[r²SCAN] carbon on the oxygen site near the interface of a-Al₂O₃ on a-InGaZn₄O₇, at a depth of 0.3 Å in amorphous Al₂O₃ from interface 1 (remark: one site in one model; shallow levels aren't counted; includes a wider rearrangement of the stack; its depth differs with its charge): q(EF = E_VBM), a-InGaZn₄O₇ = 6 e, equilibrium charge state at EF = EC in a-InGaZn₄O₇ = 2 e